First-principles data

DFT (PBE) predicts that CsSnClI2 (Pmmm) (-1.5% uniaxial strain along [010], other dimensions held) has a hole mass (harmonic mean over directions) of 0.368 m_e.
MACE-MPA-0 (machine-learned potential) predicts that ordered SrZr0.5Ti0.5O3 (P4/mbm) has a formation energy of -3.3 eV/atom.
PET-OMat-S (machine-learned potential) predicts that Au3AgIn (P3m1) (-2% biaxial strain in the (0001) plane) has an energy relative to the unstrained cell of 5.559 meV/atom and a mean in-plane stress, positive in tension of -2.106 GPa.
DFT (PBE) predicts that AlB2-type TiB2 (P6/mmm) (remark: doubtful) has a Drude plasma energy (mean over directions) of 3.571 eV, a Drude plasma energy (in the basal plane) of 3.675 eV and a Drude plasma energy (along c) of 3.355 eV.
SevenNet-l3i5 (machine-learned potential) predicts that PtNi3GeSi3 (Pm) (-3% uniaxial strain along [100]) has an energy relative to the unstrained cell of 4.110 meV/atom and a uniaxial stress, positive in tension of -3.433 GPa.
r2SCAN meta-GGA predicts that Li7Mg (P-6m2) (+1.6% biaxial strain in the (0001) plane) (remark: doubtful: the k-mesh, or the interpolation on it, may be too coarse) has a volume of 21 Å³/atom.
DFT (PBEsol) gives FeCoTi4O8 (F-43m) (remark: doubtful) a density of states within about 0.4 eV of the Fermi level of 0.918 states/eV per atom, a spin polarisation near the Fermi level of -21.93 % and a largest spin moment on one atom of 3.073 μB.
PBE+D3(BJ) gives LAH (LiAlH4) (I41/a) (-1% uniaxial strain along [001]) a hole mass (harmonic mean over directions) of 1.058 m_e.